Q: What does ωB97X-D3(BJ) give for gaseous GeH2Br⁺ (singlet, cation of: bromogermyl radical)?
A: The Ge-H distance (center to ligand) is 1.517 Å, the Ge-Br distance is 2.178 Å, the smallest Br-Ge-H angle is 117 degrees, the largest Br-Ge-H angle is 118 degrees and the H-Ge-H angle is 125 degrees.

Q: What does optB88-vdW//r2SCAN+rVV10 give for the reaction Mo(CO)5* + H2 → Mo(CO)5(H2) (which leaves the surface) on hydroxylated monoclinic ZrO2(-111), with 4.5 bridging OH per nm², carrying the product of Mo(CO)6 → Mo(CO)5* + CO (1.33 nm² cell) (remark: not checked against measurements)?
A: The activation barrier (from the adsorbed state) is 0.99 eV, the transition-state energy (relative to the separated reactants) is 0.79 eV, the reaction energy (from the separated reactants to the adsorbed products) is 0.49 eV, the reaction energy (from the separated reactants to the separated products) is 1.20 eV and the desorption energy of the gaseous product is 0.72 eV.

Task: estimate the rev-vdW-DF2 on r2SCAN+rVV10 geometries result for one NH3 molecule in Si₂₈B₂₄N₅₄C₈H₁₀ model of amorphous SiBCN with 8 at.% hydrogen (at one cell's bottleneck, in a ring of 4 Si, 5 B and 9 N atoms, centred 1.65 Å from the nearest atom of the undisturbed glass, closest contact N to H 1.84 Å) (remark: not checked against measurements; the glass is a bond-switching model; for the intact gas, which may also react with the glass; a lower path may be missing).
Answer: barrier to permeation (highest point of the easiest path through the glass, relative to the free gas) 0.24 eV and barrier to diffusion (highest point of the easiest path through the glass, relative to the lowest site) 1.56 eV

Q: What does r²SCAN give for an As-for-O substitution in α-quartz silica (charge -1, atom: O with 2 Si at 1.59 to 1.64 Å, 3.0 Å from the defect)?
A: The Bader charge of O (ground state) is -1.63 e and the change in the Bader charge of O (from the perfect crystal) is -0.01 e.